At the DFT (r2SCAN) level, NaAu2PO4 [I-42m] shows a formation energy of -1.28 eV/atom.

At the DFT (r2SCAN) level, Zr₂AuGa₃ [R-3m] shows a formation energy of -0.58 eV/atom.

According to r2SCAN+SOC, Li3VTe4 [P-43m] has a formation energy of -0.74 eV/atom.

According to BLYP, AgBC₄N₄ [P-43m] has a formation energy of 0.08 eV/atom.